With DFT (r2SCAN), we obtain for Ba6S5Te (C2/m) a ⟨d⟩ from the Ba site to its 6 NNs of 3.270 Å. Calculations on BaAuO2 (C2/m) with hybrid DFT (HSE06) yield a ⟨d⟩ from the Ba site to its 6 NNs of 2.731 Å. Calculations on BaTaNbO6 (Cm) with DFT (r2SCAN) yield a ⟨d⟩ from the Ba site to its 6 NNs of 2.669 Å. Calculations on Ba6SeTe3S2 (C2) with DFT (PBEsol) yield a ⟨d⟩ from the Ba site to its 6 NNs of 3.343 Å. Calculations on BaLa2TiO6 (C2/m) with hybrid DFT (HSE06) yield a ⟨d⟩ from the Ba site to its 6 NNs of 2.644 Å. With DFT (r2SCAN), we obtain for barium metatantalate (BaTa2O6) (C2/m) a ⟨d⟩ from the Ba site to its 6 NNs of 2.671 Å. With DFT (r2SCAN), we obtain for Rb2BaThSe4 (P2/m) a ⟨d⟩ from the Ba site to its 6 NNs of 3.244 Å. Calculations on alpha-BaZrP2O8 (C2/m) with DFT (r2SCAN) yield a ⟨d⟩ from the Ba site to its 6 NNs of 2.828 Å. Calculations on SrBa2PbTeSe3 (Pm) with hybrid DFT (HSE06) yield a ⟨d⟩ from the Ba site to its 6 NNs of 3.328 Å. Calculations on BaCaSn3O8 (Cm) with DFT (r2SCAN) yield a ⟨d⟩ from the Ba site to its 6 NNs of 2.627 Å.